Simulation summary

- single gas-phase pair of neutral Li and Tc atoms, spin-polarized (unrestricted), lowest state found: scalar-relativistic r2SCAN net number of unpaired spins (0.1 Å apart) 2, net number of unpaired spins (0.125 Å apart) 2, net number of unpaired spins (0.15 Å apart) 2, net number of unpaired spins (0.2 Å apart) 2, net number of unpaired spins (0.25 Å apart) 2, net number of unpaired spins (0.3 Å apart) 2
- low-density amorphous InGaZnO$_{4}$ (4.75 g/cm³), O atom (bonded to 2 In and 1 Ga; 3.89 Å from the defect) at an O vacancy (charge +2; the missing O was bonded to 3 In; nearest metals In at 2.3 Å, In at 2.5 Å, In at 2.7 Å, Ga at 3.2 Å and Ga at 3.6 Å): r2SCAN (remark: not checked against measurements; a learned potential made the glass; without the cell's charged background, about 0.2 eV higher per unit of positive charge; with the core hole its sign may differ) initial-state O 1s binding-energy shift (relative to its element's mean in the defect-free film) 0.56 eV, initial-state O 1s binding-energy shift (relative to the same atom without the defect) 0.19 eV
- reconstructed clean β-Ga$_{2}$O$_{3}$(010) surface after adsorption of 20.4 H/nm², in-plane supercell area: 1.37 nm2: r2SCAN+rVV10 (remark: a rebuilt layer, which a real surface needn't reach) shift of the vacuum level from the unmodified surface (against the potential deep in the slab) -1.36 eV
- the aqueous reaction H15FSi10 (SMILES F[Si]12[SiH2][SiH]3[SiH2][SiH]([SiH2][SiH]([SiH2]3)[SiH2]1)[SiH2]2) + H2O2 → H15FOSi10 (SMILES F[Si]12O[SiH2][SiH]3[SiH2][SiH]([SiH2][SiH]([SiH2]3)[SiH2]1)[SiH2]2) + H2O, undissociated molecules at 1 mol/L in pure water, no explicit solvent: r2SCAN-D4/SMD//B3LYP-D4 (remark: checked against only a few measurements) Gibbs energy of reaction at 25 °C -488.8 kJ/mol
- Ru (ruthenium metal) (No. 194), Mo solute atom at the (0001) surface, close-packed A step with fourfold microfacet, stepped (01$\bar{1}$9) without reconstruction (A and B steps alternate, average terrace width 10.5 Å), substitutional Mo_Ru in the surface layer at the step bottom, 8.1 Å of step per Mo: PBEsol magnetic moment of Mo 0.0 μB
- surface step SiH$_{3}$I(ads) → SiH$_{2}$I(ads) + H(ads) on CsCl-structured RuSi(110) with mixed Ru/Si termination: harmonic transition-state theory on optB88-vdW//rev-vdW-DF2 (remark: the same calculation in rev-vdW-DF2 missed its lab check on barriers; a pose with a barely broken bond is lower; it probably has a faster way to split) log10 of the forward rate constant in s⁻¹ (200 °C) 10.6, log10 of the forward rate constant in s⁻¹ (300 °C) 11.1, log10 of the forward rate constant in s⁻¹ (400 °C) 11.5
- an isolated pair of neutral Sc and Br atoms, lowest electronic state found: scalar-relativistic r2SCAN energy of the next electron configuration found above the lowest (1.5 Å apart) 0.47 eV, energy of the next electron configuration found above the lowest (1.6 Å apart) 0.46 eV, energy of the next electron configuration found above the lowest (1.8 Å apart) 0.26 eV, energy of the next electron configuration found above the lowest (2 Å apart) 0.03 eV, energy of the next electron configuration found above the lowest (2.2 Å apart) 0.31 eV
- otherwise clean Ge(001)-2×1, strained by −1.5% in its plane, reaction H* + H* → H2(g) (recombinative desorption) at the two atoms of one dimer (Ge-H and Ge-H), 2.48 nm² cell: RPBE//r2SCAN+rVV10 (remark: not checked against measurements; other bonds change too; the surface rearranged as it relaxed) reaction energy (to the separated products) 0.66 eV, reaction energy (to the adsorbed products, before desorption) 0.70 eV, desorption energy of the gaseous product -0.03 eV
- the gas-phase reaction HfCp(OMe)3 → HfCp(OMe)2 + OMe: PBE0-D3(BJ) (remark: not checked against measurements) bond dissociation enthalpy at 298 K 443.1 kJ/mol, reaction entropy at 298 K and 1 bar 173 J/(mol K)
- aqueous cleavage of the In-O bond of In(OH)2(H2O)-OSn(OH)3 (a cluster model of an oxide of In, Ga, Zn or Sn, such as IGZO or ITO) by H3PO4, 1 M etchant, 3 more waters treated explicitly, bond from the metal to the incoming group forms first: ωB97M-V/C-PCM//B3LYP-D4 (remark: this method missed its lab check; the metal has fewer neighbors than in many solids, so may react far more easily than its film; the metal may hold too few waters; ωB97M-V's barriers on metals are below measured ones; forms with a further bridge, which can be much lower, were left out) Gibbs energy barrier at 25 °C (largest rise from the reactants or any minimum reached first) 39.4 kJ/mol, log10 of the Eyring rate per bond in s⁻¹ (25 °C, 1 mol/L of etchant) 5.9
- reaction Hf(N(CH3)2)(NH2)* → Hf(N(CH3)2)* + NH2* on Hf/N-terminated HfN(100): r2SCAN+rVV10//rev-vdW-DF2 (remark: this method puts whole depositions too far uphill; the program warned about an electronic state) reaction energy (each species adsorbed separately) 1.34 eV
- one Ga atom on free-standing pristine monolayer h-BN: HSE06+rVV10 on r2SCAN+rVV10 geometries (remark: not checked against measurements) barrier to pass through the sheet from where it lands 7.45 eV